1. dissociation of adsorbed CH<sub>3</sub>CC to adsorbed CH<sub>3</sub>C and C on the Al termination of γ-TiAl(110): harmonic transition-state theory on rev-vdW-DF2 (remark: this method missed its lab check on barriers) log10(k<sub>1</sub>/s⁻¹), forward step, T = 200 °C 0.8, log10(k<sub>1</sub>/s⁻¹), forward step, T = 300 °C 2.9, log10(k<sub>1</sub>/s⁻¹), forward step, T = 400 °C 4.5, log10 of the site-normalized backward rate constant in s⁻¹ at unit coverages, 300 °C 2.7
2. reaction CO* → C* + O* on Ni/Si-terminated NiSi(010) (axes b < a < c): harmonic transition-state theory on r²SCAN+rVV10//rev-vdW-DF2 (remark: the same calculation in rev-vdW-DF2 missed its lab check on barriers) log10(k<sub>1</sub>/s⁻¹), forward step, T = 200 °C 0.9, log10(k<sub>1</sub>/s⁻¹), forward step, T = 300 °C 2.8, log10(k<sub>1</sub>/s⁻¹), forward step, T = 400 °C 4.2, log10 of the site-normalized backward rate constant in s⁻¹ at unit coverages, 300 °C -6.8, log10 of the reactive sticking coefficient at 300 °C -1.5
3. the reaction TaHF4* + H* → TaF4* + H2* on Al-terminated Al3Ta(110): harmonic transition-state theory on optB88-vdW//rev-vdW-DF2 (remark: the same calculation in rev-vdW-DF2 missed its lab check on barriers) log10 of the forward rate constant in s⁻¹ at 200 °C, per site at unit coverages 5.3, log10 of the forward rate constant in s⁻¹ at 300 °C, per site at unit coverages 6.7, log10 of the forward rate constant in s⁻¹ at 400 °C, per site at unit coverages 7.6, log10 of the site-normalized backward rate constant in s⁻¹ at unit coverages, 300 °C 4.0
4. CHOH* → CH* + OH* on Si-terminated NiSi<sub>2</sub>(111): harmonic transition-state theory on r²SCAN+rVV10//rev-vdW-DF2 (remark: the same calculation in rev-vdW-DF2 missed its lab check on barriers) log10(k<sub>1</sub>/s⁻¹), forward step, T = 200 °C 5.4, log10(k<sub>1</sub>/s⁻¹), forward step, T = 300 °C 6.6, log10(k<sub>1</sub>/s⁻¹), forward step, T = 400 °C 7.5, log10 of the site-normalized backward rate constant in s⁻¹ at unit coverages, 300 °C -5.0
5. the reaction SiCl2(CH3)2* → SiCl2CH3* + CH3* on Ru(0001): harmonic transition-state theory on RPBE//rev-vdW-DF2 (remark: the path may rise further; only an estimate, as no saddle converged; further bonds break past the saddle; the reactant is unbound in this method, so this means little) log10(k<sub>1</sub>/s⁻¹), forward step, T = 200 °C 8.0, log10(k<sub>1</sub>/s⁻¹), forward step, T = 300 °C 8.7, log10(k<sub>1</sub>/s⁻¹), forward step, T = 400 °C 9.2
6. OSiO_ads → SiO_ads + O_ads on silicon-terminated NbSi<sub>2</sub>(10-12): harmonic transition-state theory on r²SCAN+rVV10//rev-vdW-DF2 (remark: the same calculation in rev-vdW-DF2 missed its lab check on barriers; the surface itself rearranges; the barrier may be too low, as DFT didn't follow the whole path) log10(k<sub>1</sub>/s⁻¹), forward step, T = 200 °C 5.1, log10(k<sub>1</sub>/s⁻¹), forward step, T = 300 °C 6.5, log10(k<sub>1</sub>/s⁻¹), forward step, T = 400 °C 7.4, log10 of the site-normalized backward rate constant in s⁻¹ at unit coverages, 300 °C 6.4
7. W(C<sub>2</sub>H<sub>4</sub>)F<sub>5</sub>(a) → WF<sub>5</sub>(a) + C<sub>2</sub>H<sub>4</sub>(a) on the tungsten (110) surface: harmonic transition-state theory on RPBE//rev-vdW-DF2 (remark: a bond is so stretched that an adsorbate may be little more than its pieces; the saddle is mainly another motion than the bond's breaking) log10(k<sub>1</sub>/s⁻¹), forward step, T = 200 °C 11.5, log10(k<sub>1</sub>/s⁻¹), forward step, T = 300 °C 11.7, log10(k<sub>1</sub>/s⁻¹), forward step, T = 400 °C 11.9
8. AlBr* → Al* + Br* on Al<sub>3</sub>Sc(111) (Al/Sc termination): harmonic transition-state theory on r²SCAN+rVV10//rev-vdW-DF2 (remark: the same calculation in rev-vdW-DF2 missed its lab check on barriers) log10(k<sub>1</sub>/s⁻¹), forward step, T = 200 °C 9.1, log10(k<sub>1</sub>/s⁻¹), forward step, T = 300 °C 9.7, log10(k<sub>1</sub>/s⁻¹), forward step, T = 400 °C 10.1, log10 of the site-normalized backward rate constant in s⁻¹ at unit coverages, 300 °C 8.9, log10 of the reactive sticking coefficient at 300 °C 0.0